Q: What does DD-PBE0 on HSE06 geometries give for a lithium–nitrogen defect pair (Liᵢ–N_O) in monoclinic HfO₂ (P2₁/c, no. 14) (net charge +1, electron spin 1/2, host O site with 3 bonds to Hf averaging 2.08 Å, symmetry close to C1) (remark: this charge is never the stable one)?
A: The net spin on all the Hf atoms is 0.00 electrons, the net spin on all the Li atoms is 0.00 electrons, the net spin on all the N atoms is 0.84 electrons and the net spin on all the O atoms is 0.16 electrons.

Task: estimate the r2SCAN on HSE06 geometries result for a nitrogen–lanthanum defect pair (N_O–La_Hf) in ordered Hf₀.₅Zr₀.₅O₂ (Pc, no. 7) (polar orthorhombic polymorph, (001) planes occupied alternately by hafnium and zirconium, net charge +1, electron spin 1/2, at the oxygen position averaging 2.19 Å from 2 Hf and 2 Zr, symmetry close to C1) (remark: this charge is never the stable one).
Answer: net spin on all the Hf atoms 0.00 electrons, net spin on all the La atoms 0.00 electrons, net spin on all the N atoms 0.65 electrons, net spin on all the O atoms 0.35 electrons and net spin on all the Zr atoms 0.00 electrons